With PBEsol, we obtain for GaAlN2 in P3m1 (-1% uniaxial strain along [11-20]) a mean transverse strain of 0.244 %.
With PBE, we obtain for beta-Ge3N4 in P63/m, hexagonal (ε_[0001] = -1%, uniaxial) a mean transverse strain of 0.195 %.
With r2SCAN+D3(BJ), we obtain for trigonal MoSeS in P-3m1, trigonal (ε_[11-20] = -1.5%, uniaxial) a mean transverse strain of 0.293 %.
With PBEsol, we obtain for tetragonal ScYN2 in P4/mmm, tetragonal (ε_[110] = -1%, uniaxial) a mean transverse strain of 0.202 %.
With PBEsol, we obtain for trigonal GaAlSc2N4 in P3m1, trigonal (ε_[1-100] = -2.4%, uniaxial) a mean transverse strain of 0.878 %.
Calculations on RhO2 in P42/mnm (+0.75% uniaxial strain along [110]) with PBEsol yield a mean transverse strain of -0.129 %.
With PBEsol, we obtain for tetragonal AlCuNiRu in P4mm, tetragonal (ε_[001] = -1%, uniaxial) (remark: doubtful) a mean transverse strain of 0.416 %.
Calculations on SnSi6C7 in R3m (+1.2% uniaxial strain along [0001]) with PBEsol yield a mean transverse strain of -0.128 %.
Calculations on anti-Ruddlesden-Popper Ba4Sb2O in I4/mmm (+3% uniaxial strain along [110]) with r2SCAN yield a mean transverse strain of -0.722 %.
With PBE+D3(BJ), we obtain for trigonal InNaBr4 in P3m1, trigonal (ε_[11-20] = -1%, uniaxial) a mean transverse strain of 0.375 %.
Calculations on rhombohedral Pt3CaSrO8 in R3m, rhombohedral (ε_[11-20] = -1.6%, uniaxial) with PBE yield a mean transverse strain of 0.561 %.
With PBE, we obtain for Ga5AlPAs5 in P3m1 (+1% uniaxial strain along [1-100]) a mean transverse strain of -0.207 %.
Calculations on hexagonal MoZrS4 in P-6m2, hexagonal (ε_[0001] = +1.6%, uniaxial) with PBE+D3(BJ) yield a mean transverse strain of -0.054 %.
Calculations on WO3 in P4/nmm (+2.25% uniaxial strain along [001]) with PBEsol yield a mean transverse strain of -0.378 %.
Calculations on tetragonal Ga5CuSe8 in P-42m, tetragonal (ε_[110] = -1.2%, uniaxial) with PBEsol yield a mean transverse strain of 0.272 %.
With PBE, we obtain for KRu4O8 in I4/m (+1% uniaxial strain along [001]) a mean transverse strain of -0.342 %.